Calculations on In₇Pt₃ [#229] with r²SCAN yield a temperature coefficient of resistance (TCR) at room temperature of 0.34 % per K, an electrical resistivity at 77 K of 2.9 micro-ohm cm, a 300 K resistivity of a 8 nm line along the most conductive of the three axes of 45 micro-ohm cm, a current-weighted average electron MFP ⟨ℓ⟩ at room temperature of 15 nm, a transport relaxation time τtr (Drude model, 300 K) of 16 fs and an electronic part of the thermal conductivity at room temperature derived from the electrical resistivity via the W–F law of 52 W m⁻¹ K⁻¹. With HSE, we obtain for SmAuSn [P63mc] a Seebeck coefficient along a at zero doping and T = 300 K of -12 μV K⁻¹, a Seebeck coefficient along a at zero doping and T = 600 K of -10 μV K⁻¹, a Seebeck coefficient along a at zero doping and T = 900 K of -5 μV K⁻¹, an intrinsic c-axis thermopower at room temperature of -41 μV K⁻¹, an intrinsic c-axis thermopower at 600 K of -60 μV K⁻¹ and an intrinsic c-axis thermopower at 900 K of -66 μV K⁻¹. Calculations on PdYAs [#62] with HSE06 + spin-orbit coupling yield an intrinsic c-axis thermopower at room temperature of -54 μV K⁻¹, an intrinsic c-axis thermopower at 600 K of -50 μV K⁻¹ and an intrinsic c-axis thermopower at 900 K of -52 μV K⁻¹. With HSE06 + spin-orbit coupling, we obtain for holes in Li2UO4 [Pnma] (remark: The holes are so heavy that they may hop rather than move in bands, which the calculation assumes) a S at carrier concentration 1e+18 cm⁻³ and T = 900 K of 823 μV K⁻¹, a S at carrier concentration 1e+19 cm⁻³ and T = 900 K of 625 μV K⁻¹, a S at carrier concentration 1e+20 cm⁻³ and T = 900 K of 427 μV K⁻¹ and a S at carrier concentration 1e+21 cm⁻³ and T = 900 K of 228 μV K⁻¹. Calculations on FeInF6 [R-3] with r2SCAN+U yield a first moment of the normalized iron partial phonon density of states of 283 1/cm, a first moment of the normalized indium partial phonon density of states of 181 1/cm and a first moment of the normalized fluorine partial phonon density of states of 295 1/cm. With r²SCAN, we obtain for ordered In₀.₂₅Ga₀.₇₅N [#156] (temperature: 600 K) a cubic anharmonicity of the forces at classical thermal amplitudes as a percentage of the harmonic term of 21, a percentage contribution of four-phonon processes to the scattering of heat-carrying phonons of 13 and a percent of lattice heat conduction due to interband phonon tunneling of 0.00. Calculations on SnCdSbP [#24] (temperature: 600 K) with r2SCAN+rVV10 yield a phonon frequency at which cumulative κ_lat reaches 50% of the total of 25 1/cm and a phonon frequency at which cumulative κ_lat reaches 90% of the total of 77 1/cm. Calculations on conduction electrons in RhKRb₂F₆ [#225] with r2SCAN + spin-orbit coupling yield a S at carrier concentration 1e+18 cm⁻³ and T = 300 K of -734 μV K⁻¹, a S at carrier concentration 1e+19 cm⁻³ and T = 300 K of -536 μV K⁻¹, a S at carrier concentration 1e+20 cm⁻³ and T = 300 K of -338 μV K⁻¹ and a S at carrier concentration 1e+21 cm⁻³ and T = 300 K of -147 μV K⁻¹.